Simulation summary

r2SCAN+rVV10 gives monoclinic strontium bismuth gold telluride SrBiAuTe3 in P21/m a hydrostatic pressure coefficient of the energy gap of 65.0 meV/GPa, a calculated slope of E_g versus the natural logarithm of volume of -2.35 eV and a bulk modulus B of 36.2 GPa.

r2SCAN predicts that orthorhombic silver bismuth zinc oxide AgBiZnO4 in Imma has a λ_dip (reflectance) of 450 nm and a reflectance at the dip of 11 %.

r2SCAN gives tetragonal strontium manganese silver phosphide SrMnAgP in P4/nmm a net spin moment of 0.00 Bohr magnetons per atom.

r2SCAN gives orthorhombic scandium molybdenum boride ScMoB3 in Cmcm an imaginary part of the interband dielectric function at 0.5 eV of 52, an imaginary part of the interband dielectric function at 0.75 eV of 39, an imaginary part of the interband dielectric function at 1 eV of 35, an imaginary part of the interband dielectric function at 1.25 eV of 31, an imaginary part of the interband dielectric function at 1.5 eV of 29 and an imaginary part of the interband dielectric function at 2 eV of 21.

r2SCAN+rVV10 predicts that rhombohedral Ac1 At2 H1 in R3m has an average Bader charge of Ac of 1.93 e, an average Bader charge of H of -0.68 e and an average Bader charge of At of -0.63 e.

r2SCAN+rVV10 gives KRuH2Cl8 in P-1 a volume of 22.4 Å³ per atom.

r2SCAN gives tetragonal WCoPt2 intermetallic in I4/mmm an unscreened plasma energy of the conduction electrons of 3.70 eV, a solar absorptance of an opaque sample of 40 %, a T_vis of a 10 nm film of 14 % and an average interband ε₂ between 800 and 2500 nm of 42.

r2SCAN+U shifted to the HSE06 gap gives monoclinic lithium molybdenum fluoride LiMoF6 in C2/m a RI (long-wavelength limit) of 1.60, an electronic contribution to the dielectric constant of 2.57, a n(589 nm) of 1.65, a birefringence in the long-wavelength limit of 0.019, a birefringence (λ = 589 nm) of 0.010 and a direct absorption onset at α = 1 μm⁻¹ of 2.26 eV.

r2SCAN gives monoclinic magnesium iridium germanide Mg2IrGe2 in C2/m a first-neighbor distance r(Ir–Ge) of 2.44 Å, a first-neighbor distance r(Mg–Ge) of 2.75 Å and a first-neighbor distance r(Mg–Ir) of 2.76 Å.

r2SCAN+SOC gives rhombohedral barium beryllium zirconium chloride Ba3BeZr6Cl18 in R-3c a spin splitting of the valence band of 0.00 meV, a spin-splitting parameter α of the valence band of 0.00 eV Å, a spin splitting of the conduction band of 0.00 meV and a conduction-band spin-splitting coefficient α of 0.00 eV Å.

r2SCAN gives monoclinic Mg8Rh2Zn intermetallic in C2/m a per-atom electron population of the occupied Rh(4d) states of 9.0, an occupied Rh 4d band centre relative to E_F of -2.16 eV, a per-atom electron population of the occupied Zn(3d) states of 10 and an occupied Zn 3d band centre relative to E_F of -7.38 eV.

r2SCAN gives orthorhombic ScPd4Cu intermetallic in Cmmm a volume of 15.0 Å³ per atom.